Simulation summary

## Zn2PtGe [#194], -3% equibiaxial strain in (0001)
r2SCAN results
electronic density of states near the Fermi level (within about 0.2 eV): 0.210 states/eV per atom
E_strained − E_unstrained: 31.74 meV atom⁻¹
average in-plane stress (σ_xx + σ_yy)/2 (tensile > 0): -11.45 GPa